DFT results

When rhombohedral Cu3CaS3 (R-3) is calculated with r2SCAN, the resistivity–mean free path product along the worst axis is 58.6 ×10⁻¹⁶ Ω m².